Simulation summary

We ran HSE06 on W_{Hf}-Y_{Hf} in baddeleyite-type hafnium(IV) oxide (charge -1, spin 1, about C1 symmetry, nucleus: Hf with 7 O at 2.05 to 2.25 Å, 3.41 Å from the atom with the most spin) (remark: hardly checked against measurements for such a metal; the isotropic part lacks core polarization) and found that its ¹⁷⁷Hf principal hyperfine coupling constant (smallest in magnitude) is 7.16 MHz, its intermediate-magnitude principal value of the ¹⁷⁷Hf hyperfine tensor is 7.64 MHz and its largest-magnitude principal value of the ¹⁷⁷Hf hyperfine tensor is 8.08 MHz.